Simulation summary

formula & space group & case & theory & remark & result \\
\hline
MoSi2-type AlCr₂ & - & +2% strain applied along the [110] axis & CHGNet 0.3.0 (machine-learned potential) & - & elastic strain energy 1.979 meV/atom; σ (uniaxial, tension positive) 2.587 GPa \\
L10 FeNi & P4/mmm & -2% uniaxial strain along [110] & EAM (force field) & - & elastic strain energy 2.816 meV/atom; σ (uniaxial, tension positive) -4.280 GPa \\
cubic CsO₄Cl & F4̄3m, no. 216 & (001) in-plane biaxial strain of +2.4% & PW91 & - & elastic strain energy 1.825 meV/atom; average in-plane stress (σxx + σyy)/2 (tensile > 0) 0.522 GPa \\
TlGaSe2 & I222 & +3% uniaxial strain along [010] & PET-OMat-S (machine-learned potential) & - & elastic strain energy 2.069 meV/atom; σ (uniaxial, tension positive) 0.770 GPa \\
orthorhombic GeSi₂O₆ & C222, no. 21 & +0.8% strain applied along the [001] axis & rigid-ion Morse (force field) & - & elastic strain energy 0.259 meV/atom; σ (uniaxial, tension positive) 0.709 GPa \\
rhombohedral Al₂GaInO₆ & R3, no. 146 & +4.5% strain applied along the [11̄00] axis & MACE-MPA-0 (machine-learned potential) & - & elastic strain energy 15.33 meV/atom; σ (uniaxial, tension positive) 10.56 GPa \\
monoclinic Sn₄CuAu₃ & P2/m, no. 10 & (010) biaxial strain, ε∥ = -2.4%, ε⊥ = 0 & r2SCAN & doubtful & elastic strain energy 17.35 meV/atom \\
orthorhombic AuPd₂ & Immm, no. 71 & shear strain of +6.75% between the [100] and [010] directions & EAM (force field) & - & elastic strain energy 12.86 meV/atom; shear stress component 4.007 GPa \\
tetragonal Zn₃CdS₂Te₂ & P4̄m2, no. 115 & (001) in-plane biaxial strain of -0.8% & CHGNet 0.3.0 (machine-learned potential) & doubtful: it relaxed to a cell whose proportions differ from the given one's by over 8% & elastic strain energy 0.383 meV/atom; average in-plane stress (σxx + σyy)/2 (tensile > 0) -0.297 GPa \\
ZrTiVN3 & P3m1 & -3% biaxial strain in the (11-20) plane, other dimensions held & MACE-MPA-0 (machine-learned potential) & - & elastic strain energy 36.92 meV/atom; average in-plane stress (σxx + σyy)/2 (tensile > 0) -21.61 GPa \\
rhombohedral GaIn₃P₄ & R3m, no. 160 & -1% strain applied along the [0001] axis & GFN1-xTB (tight binding) & - & elastic strain energy 0.750 meV/atom; σ (uniaxial, tension positive) -0.971 GPa \\
rhombohedral Cu₄Ni & R3̄m, no. 166 & -2.4% strain applied along the [0001] axis & MEAM (force field) & - & elastic strain energy 4.844 meV/atom; σ (uniaxial, tension positive) -5.534 GPa \\
rhombohedral zinc metastannate & R3c, no. 161 & +1.5% strain applied along the [0001] axis & rigid-ion Morse (force field) & - & elastic strain energy 1.883 meV/atom; σ (uniaxial, tension positive) 3.663 GPa \\
monoclinic Zr₂Hf₃N₅ & C2/m, no. 12 & -2.4% strain applied along the [001] axis & SevenNet-0 (machine-learned potential) & - & elastic strain energy 6.898 meV/atom; σ (uniaxial, tension positive) -7.844 GPa \\
Y2O3 & R-3c & +0.75% biaxial strain in the (0001) plane & PBEsol & - & elastic strain energy 1.560 meV/atom; average in-plane stress (σxx + σyy)/2 (tensile > 0) 2.328 GPa \\
monoclinic SiGe₂N₄ & P2₁/m, no. 11 & shear strain of +6.75% between the [001] and [010] directions & PET-MAD-S 1.6 (machine-learned potential) & - & elastic strain energy 13.71 meV/atom; shear stress component 5.579 GPa \\
trigonal NbSi₂C₃ & P3m1, no. 156 & (112̄0) in-plane biaxial strain of -1.2% & PET-OMat-S (machine-learned potential) & - & elastic strain energy 4.608 meV/atom; average in-plane stress (σxx + σyy)/2 (tensile > 0) -5.220 GPa \\
orthorhombic Ni₅Pt₃CoFe₃ & Pmm2, no. 25 & (001) in-plane biaxial strain of +1% & EAM (force field) & - & elastic strain energy 0.785 meV/atom; average in-plane stress (σxx + σyy)/2 (tensile > 0) 1.087 GPa \\
tetragonal SnSi₄Ge₅ & I4̄m2, no. 119 & +0.5% strain applied along the [110] axis & GFN1-xTB (tight binding) & - & elastic strain energy 0.132 meV/atom; σ (uniaxial, tension positive) 0.353 GPa \\
cubic germanium & Ia3̄, no. 206 & (111) in-plane biaxial strain of -2% & PET-OMat-S (machine-learned potential) & - & elastic strain energy 6.471 meV/atom; average in-plane stress (σxx + σyy)/2 (tensile > 0) -2.571 GPa \\
Hf2ZrTiO8 & Cmmm & -2.4% biaxial strain in the (010) plane & PET-OMat-S (machine-learned potential) & - & elastic strain energy 24.78 meV/atom; average in-plane stress (σxx + σyy)/2 (tensile > 0) -14.17 GPa \\
zinc-blende copper(I) chloride & - & +4.5% strain applied along the [110] axis & PBEsol & - & elastic strain energy 4.094 meV/atom; σ (uniaxial, tension positive) 1.678 GPa \\
monoclinic Zn₃MgO₄ & Cm, no. 8 & +3% [001] uniaxial strain, lateral dimensions fixed & rigid-ion Morse (force field) & - & elastic strain energy 6.432 meV/atom; σ (uniaxial, tension positive) 5.785 GPa \\
monoclinic Sn₅CdO₆ & Cm, no. 8 & +1.5% [100] uniaxial strain, lateral dimensions fixed & LDA & - & elastic strain energy 1.199 meV/atom; σ (uniaxial, tension positive) 1.462 GPa \\